Simulation summary

Q: What does r²SCAN+rVV10 give for B1 MgSe?
A: The G-modulus is 48 GPa and the E is 116 GPa.

Task: estimate the DFT-r2SCAN result for the (11-22) surface of SrAu4Zn6 (P-6m2).
Answer: work function 3.69 eV

Q: What does DFT-r2SCAN give for Fe-langasite Ba<sub>3</sub>Fe<sub>3</sub>O<sub>14</sub>SbSi<sub>2</sub> (remark: the magnetic order is undecided)?
A: The magnetic moment per atom is 0.22 μB/atom.

Q: What does the Boltzmann equation for a metal (on r²SCAN's electron-phonon coupling, with PBEsol's spin-orbit correction) give for C15 HfW2 (Fd-3m)?
A: The r2SCAN electron mean free path at room temperature, including any spin-orbit correction is 17.9 nm, the intrinsic (phonon-limited) resistivity ρ at room temperature is 10.36 μΩ·cm, the ρ(300 K) for 8 nm × 8 nm wire (r2SCAN, SOC-corrected where applicable) is 29.9 μΩ·cm, the τ<sub>Drude</sub> (300 K, r2SCAN, SOC-corrected where applicable) is 22.8 fs, the resistivity along the most resistive direction divided by that along the least resistive (r²SCAN, any spin-orbit correction included) is 1.00 and the ρ<sub>ph</sub>(300 K) along the best-conducting direction (r2SCAN, SOC-corrected where applicable) is 10.36 μΩ·cm.

Task: estimate the r²SCAN+rVV10 result for K<sub>6</sub>MgTe<sub>4</sub> (P6<sub>3</sub>mc, #186).
Answer: G-modulus 8 GPa and E 20 GPa

Task: estimate the rev-vdW-DF2 result for SrCu4As2 (R-3m).
Answer: magnetic moment per atom 0.00 μB/atom

Task: estimate the DFT-r2SCAN result for CaAu4Ge2 (Cmmm).
Answer: formation energy per atom -0.34 eV/atom

Task: estimate the DFT-r2SCAN result for Ca5B3N6 (Im-3m).
Answer: rms electron velocity at the Fermi level 2.23 10⁵ m/s, ħω_p,a 1.94 eV, ω<sub>p</sub> (E ∥ b) 1.94 eV and Drude plasma frequency for E ∥ c 1.94 eV

Task: estimate the DFT-HSE06 result for Li4Ca3P4 (Immm).
Answer: calculated band gap 0.56 eV

Task: estimate the phonons alone in PBEsol, with the spins held in order, at 300 K result for D03 Fe3Co (Fm-3m).
Answer: phonon-limited electron MFP at room temperature 23.4 nm and intrinsic (phonon-limited) resistivity ρ at room temperature 5.67 μΩ·cm

Task: estimate the Boltzmann equation in r²SCAN result for zinc-blende PoZn.
Answer: off-diagonal fraction κ<sub>OD</sub>/κ<sub>L</sub> at room temperature (BTE, r2SCAN) 0.87 %, ratio of maximum to minimum directional lattice thermal conductivity at room temperature from the Boltzmann transport equation with the r2SCAN functional 1.00, minimum over directions of the lattice thermal conductivity κ<sub>l</sub> at room temperature from r2SCAN Boltzmann transport 10.38 W/m-K, ⟨Γ/ω⟩ (phonon BTE, r2SCAN, 300 K) 0.96 % and directionally averaged lattice contribution to the thermal conductivity at room temperature (DFT, r2SCAN) 10.4 W/m-K

Task: estimate the DFT-r2SCAN result for BaCu<sub>6</sub>P<sub>2</sub> (P4/mmm, #123).
Answer: spin polarization of the current (negative for minority spin) 0.00 %, lowest Drude plasma frequency in any crystal direction 3.75 eV, largest principal plasma frequency 4.78 eV, bulk resistivity times mean free path, ρ<sub>0λ</sub> 17.9 10⁻¹⁶ Ω m², resistivity × electron MFP, best axis 15.7 10⁻¹⁶ Ω m² and ρλ along the worst axis 24.8 10⁻¹⁶ Ω m²

Task: estimate the DFT-r2SCAN result for a (110) slab of AsAu<sub>3</sub>Sr<sub>2</sub> (Fmmm, #69).
Answer: surface formation energy 0.63 J m-2

Q: What does linear response in r²SCAN give for NiP<sub>2</sub>Y<sub>2</sub> (P6<sub>3</sub>/mmc, #194)?
A: The λ is 0.23.

Task: estimate the G0W0 with spin-orbit coupling result for InNOZn (Pca2<sub>1</sub>, #29).
Answer: calculated band gap 1.26 eV

Q: What does r²SCAN+U give for F<sub>7</sub>LiO<sub>5</sub>V<sub>4</sub> (P1, #1) (remark: without scattering by spins)?
A: The r2SCAN+U phonon thermal conductivity in the a direction at room temperature from Boltzmann transport theory is 4.17 W/m-K, the lattice thermal conductivity along the b axis at room temperature (BTE, r2SCAN+U) is 4.88 W/m-K, the r²SCAN+U Boltzmann transport lattice thermal conductivity κ<sub>lat</sub> along [001] at room temperature is 3.91 W/m-K, the lattice thermal conductivity along the most conductive direction at room temperature (BTE, r2SCAN+U) is 4.98 W/m-K and the average κ<sub>L</sub> at room temperature without isotope scattering (r2SCAN+U, phonon BTE) is 4.31 W/m-K.

Task: estimate the r²SCAN+U result for CuGa<sub>2</sub>O<sub>4</sub> (I4<sub>1</sub>/amd, #141).
Answer: ρ 6.20 g/cm3 and formation energy with respect to competing phases 51 meV atom⁻¹
As measured, CuGa2O4 (spinel, Fd-3m) has a density of 6.17 g/cm³ (X-ray density).

Q: What does DFT-r2SCAN give for Heusler AlCu<sub>2</sub>Ti?
A: The hyperbolic bandwidth is 0.00 eV, the CIE 1976 a,b chroma is 7, the CIELAB lightness is 68.4, the a* (+ red, − green) is 6, the colour coordinate b* is 4 and the minimum ħω_p over polarizations is 4.84 eV.

Task: estimate the DFT-r2SCAN result for Y2Pt2O7 (Fd-3m).
Answer: G-modulus 103 GPa and E 266 GPa

Q: What does DFT-HSE06 give for AlSe<sub>6</sub>Y<sub>3</sub> (Cmc2<sub>1</sub>, #36)?
A: The calculated band gap is 2.62 eV.

Q: What does DFT-r2SCAN give for Bi<sub>12</sub>O<sub>20</sub>Y (I23, #197)?
A: The ρ is 9.09 g/cm3, the formation energy with respect to competing phases is 60 meV atom⁻¹, the cohesive energy is 4.09 eV/atom and the density of states at the Fermi level is 0.37 per eV per atom.

Task: estimate the r²SCAN+rVV10 result for ErITe (Pmmn, #59).
Answer: lattice thermal conductivity along the a axis at room temperature from the Boltzmann transport equation with r2SCAN 4.40 W/m-K, BTE-calculated b-direction phonon thermal conductivity κ<sub>ph</sub> at room temperature in r2SCAN 4.09 W/m-K, κ<sub>L</sub> along c at room temperature (r2SCAN-BTE) 0.57 W/m-K, r2SCAN BTE mean free path Λ<sub>50</sub> at 50% thermal conductivity accumulation at room temperature 22.7 nm, isotopically pure average lattice thermal conductivity at room temperature (r2SCAN, BTE) 3.04 W/m-K and τ<sub>4ph</sub>⁻¹/τ<sub>tot</sub>⁻¹ for heat-carrying modes (r2SCAN-BTE, T = 300 K) 15.1 %

Task: estimate the r²SCANh result for AgScSe<sub>2</sub> (P3m1, #156).
Answer: volume 23.8 Å³/atom

Q: What does DFT-r2SCAN give for Pt<sub>2</sub>Te<sub>3</sub> (R-3m, #166)?
A: The rms electron velocity at the Fermi level is 6.95 10⁵ m/s, the ħω_p,a is 4.17 eV, the ω<sub>p</sub> (E ∥ b) is 4.17 eV, the Drude plasma frequency for E ∥ c is 2.45 eV and the mean in-plane plasma energy ħω_p from r²SCAN is 4.17 eV.